PBE0-D3(BJ)/SMD//B3LYP-D4 with 12 explicit outer waters gives the aqueous half-reaction [MoOF3(OH)(H2O)]⁻ + e⁻ ⇌ [MoF3(OH)3]²⁻ (remark: the method's mean absolute error on like measurements is 0.19 V; a species may have a lower form) a standard reduction potential vs. SHE of -0.55 V.
optB86b-vdW gives a vdW heterojunction of 1L HfS2 on 1L GaS with antiparallel AbbA-BaC stacking order (sites lettered from the bottom, anions in capitals, strained to a common lattice) (remark: not checked against measurements) an electrostatic potential jump from the vacuum below to the vacuum above of -9.8 mV, an interlayer shear mode frequency in the rigid-layer approximation of 12.7 cm⁻¹ and a LB mode frequency (rigid-layer approximation) of 31.1 cm⁻¹.